Simulation summary

r2SCAN + Boltzmann transport with a constant relaxation time predicts that TiRe (space group Pm-3m) (r2SCAN structure) (remark: this method missed its lab check on Hall coefficients for a constant mean free path) has an ordinary RH at 295 K (low-field limit, negative if electron-like) of 1.31 ×10⁻¹⁰ m³/C. PBEsol + Boltzmann transport with a constant mean free path gives SrPd2P2 (space group I4/mmm) (r2SCAN structure) (remark: the same calculation in r2SCAN missed its lab check; the mean Hall coefficient's sign depends on the scattering that is assumed) a low-field Hall coefficient R0 for H ∥ a at T = 295 K of 0.087 ×10⁻¹⁰ m³/C, a weak-field ordinary Hall constant at 295 K for a c-axis field (positive if hole-like) of 0.395 ×10⁻¹⁰ m³/C and an orientationally averaged weak-field ordinary Hall coefficient at 295 K of 0.189 ×10⁻¹⁰ m³/C. HSE06 + Boltzmann transport with a constant relaxation time predicts that Y4PdGa12 (space group Im-3m) (r2SCAN structure) (remark: the same calculation in r2SCAN missed its lab check on Hall coefficients for a constant mean free path) has an ordinary RH at 295 K (low-field limit, negative if electron-like) of 5.31 ×10⁻¹⁰ m³/C. r2SCAN + Boltzmann transport with a constant relaxation time gives AuCd3 (space group P63cm) (r2SCAN structure) (remark: this method missed its lab check on Hall coefficients for a constant mean free path) a low-field Hall coefficient R0 for H ∥ a at T = 295 K of 2.21 ×10⁻¹⁰ m³/C, a weak-field ordinary Hall constant at 295 K for a c-axis field (positive if hole-like) of -0.050 ×10⁻¹⁰ m³/C and an orientationally averaged weak-field ordinary Hall coefficient at 295 K of 1.46 ×10⁻¹⁰ m³/C. HSE06 + Boltzmann transport with a constant relaxation time gives L12 ZrRh3 (r2SCAN structure) (remark: the same calculation in r2SCAN missed its lab check on Hall coefficients for a constant mean free path) an ordinary RH at 295 K (low-field limit, negative if electron-like) of 1.97 ×10⁻¹⁰ m³/C. HSE06 + Boltzmann transport with a constant mean free path predicts that filled skutterudite LaFe4P12 (r2SCAN structure) (remark: the same calculation in r2SCAN missed its lab check) has an ordinary RH at 295 K (low-field limit, negative if electron-like) of 2.24 ×10⁻¹⁰ m³/C. PBEsol + Boltzmann transport with a constant mean free path predicts that Sc3PbC (space group Pm-3m) (r2SCAN structure) (remark: the same calculation in r2SCAN missed its lab check) has an ordinary RH at 295 K (low-field limit, negative if electron-like) of -4.30 ×10⁻¹⁰ m³/C. PBEsol + Boltzmann transport with a constant relaxation time predicts that NbPS (space group Immm) (r2SCAN structure, axes a < b < c) (remark: the same calculation in r2SCAN missed its lab check on Hall coefficients for a constant mean free path; so anisotropic that a polycrystal's value can lie far from the mean) has a low-field Hall coefficient R0 for H ∥ a at T = 295 K of -0.212 ×10⁻¹⁰ m³/C, an ordinary Hall coefficient R0 at 295 K in a weak field parallel to b (negative for electron-like carriers) of -10.8 ×10⁻¹⁰ m³/C, a weak-field ordinary Hall constant at 295 K for a c-axis field (positive if hole-like) of -3.35 ×10⁻¹⁰ m³/C and an orientationally averaged weak-field ordinary Hall coefficient at 295 K of -4.79 ×10⁻¹⁰ m³/C. r2SCAN + Boltzmann transport with a constant relaxation time gives Zr6PtSb2 (space group P-62m) (r2SCAN structure) (remark: this method missed its lab check on Hall coefficients for a constant mean free path; so anisotropic that a polycrystal's value can lie far from the mean) a low-field Hall coefficient R0 for H ∥ a at T = 295 K of -0.394 ×10⁻¹⁰ m³/C, a weak-field ordinary Hall constant at 295 K for a c-axis field (positive if hole-like) of 19.0 ×10⁻¹⁰ m³/C and an orientationally averaged weak-field ordinary Hall coefficient at 295 K of 6.07 ×10⁻¹⁰ m³/C. HSE06 + Boltzmann transport with a constant mean free path gives Sc2Ir5SiB2 (space group P4/mbm) (r2SCAN structure) (remark: the same calculation in r2SCAN missed its lab check; so anisotropic that a polycrystal's value can lie far from the mean) a low-field Hall coefficient R0 for H ∥ a at T = 295 K of -3.33 ×10⁻¹⁰ m³/C, a weak-field ordinary Hall constant at 295 K for a c-axis field (positive if hole-like) of -13.0 ×10⁻¹⁰ m³/C and an orientationally averaged weak-field ordinary Hall coefficient at 295 K of -6.57 ×10⁻¹⁰ m³/C. LAK + Boltzmann transport with a constant relaxation time predicts that LiPd (space group P-6m2) (r2SCAN structure) (remark: the same calculation in r2SCAN missed its lab check on Hall coefficients for a constant mean free path; so anisotropic that a polycrystal's value can lie far from the mean) has a low-field Hall coefficient R0 for H ∥ a at T = 295 K of -1.23 ×10⁻¹⁰ m³/C, a weak-field ordinary Hall constant at 295 K for a c-axis field (positive if hole-like) of -1.86 ×10⁻¹⁰ m³/C and an orientationally averaged weak-field ordinary Hall coefficient at 295 K of -1.44 ×10⁻¹⁰ m³/C. r2SCAN+SOC + Boltzmann transport with a constant mean free path gives K4Au7Ge2 (space group R-3m) (r2SCAN structure) (remark: the same calculation in r2SCAN missed its lab check) a low-field Hall coefficient R0 for H ∥ a at T = 295 K of -1.26 ×10⁻¹⁰ m³/C, a weak-field ordinary Hall constant at 295 K for a c-axis field (positive if hole-like) of -29.4 ×10⁻¹⁰ m³/C and an orientationally averaged weak-field ordinary Hall coefficient at 295 K of -10.6 ×10⁻¹⁰ m³/C.